Simulation summary

Formula  Space group  Case  measured  Method  Result
zinc-blende aluminum arsenide  F-43m  (110) surface, 10.1 Å slab  AlAs (F-43m): electron affinity = 3.5 eV (approximate value)  LAK  electron affinity χ 4.27 eV
wurtzite BeSe  P63mc  (11-20) surface, 7.3 Å film  bulk BeSe (zincblende, F-43m): smallest direct gap = 5.5 eV (direct gap at zone centre)  DFT-LDA  theoretical smallest valence-to-conduction band gap at the same k-point 3.094 eV